{"formula": "LaCuBiSb", "sg": "No. 129", "xc": "DFT (r2SCAN)", "formation energy [eV/atom]": -0.77}